Calculated properties

We ran DFT (r2SCAN) on the Mo-Cr compound Mo₃Cr in Immm (biaxially strained by -1% in the (001) plane) and found that its longest distance from Mo to its first shell of neighbours is 2.692 Å and its strain normal to the (001) plane is 0.888 %.
When the Ta-Mo compound Ta₇Mo in Cmmm (biaxially strained by -1.6% in the (010) plane) is calculated with DFT (r2SCAN), the longest distance from Mo to its first shell of neighbours is 2.779 Å and the strain normal to the (010) plane is 1.829 %.
We ran rVV10 on the tin molybdenum sulfide SnMoS₄ in Cm (biaxially strained by +3% in the (100) plane) and found that its longest distance from Mo to its first shell of neighbours is 2.537 Å and its strain normal to the (100) plane is -1.801 %.
When β-MoB (biaxially strained by +3.6% in the (100) plane) is calculated with DFT (r2SCAN), the longest distance from Mo to its first shell of neighbours is 2.621 Å and the strain normal to the (100) plane is -2.233 %.
When BaSrMo2O8 in Pm (-0.8% biaxial strain in the (100) plane) is calculated with hybrid DFT (HSE06), the longest distance from Mo to its first shell of neighbours is 1.779 Å and the strain normal to the (100) plane is 1.224 %.
When the molybdenum carbide MoC in Cmcm (under 12 GPa) is calculated with DFT (r2SCAN), the longest distance from Mo to its first shell of neighbours is 2.138 Å and the change in volume is -6.527 %.